Computed values

Formula & Space group & Case & Theory & Result \\
\hline
IrBiSe & P2_13, no. 198 & -1.6% uniaxial strain along [111] & HSE & cell volume per atom 20.8 Å3/atom \\
YLiO2 & P63/mmc & - & HSE06+BSE & reflectance at 589 nm 10.28 %; n(589 nm) 1.944 \\
Rh2O3(II)-type In2O3 & - & +3.6% shear strain between [001] and [010] & LDA & strain-induced change in total energy 2.887 meV per atom; shear stress component 2.105 GPa \\
AuPd3 & Cmmm, no. 65 & - & PET-OMat-S (machine-learned potential) & heat of formation -0.05 eV atom⁻¹ \\